According to ωB97M-V/C-PCM//B3LYP-D4, HF-mediated Ga–P bond scission in the GaP model cluster Ga(OH)2(H2O)-PH2 in water (6 further explicit waters, etchant at 1 mol/L, an alternative to the lowest path found, a path on which the metal first binds the new group) (remark: this method missed its lab check; the metal has fewer neighbors than in many solids, so may react far more easily than its film; the metal may hold too few waters; ωB97M-V's barriers on metals are below measured ones) has a Gibbs energy barrier at 25 °C (largest rise from the reactants or any minimum reached first) of 81.5 kJ/mol.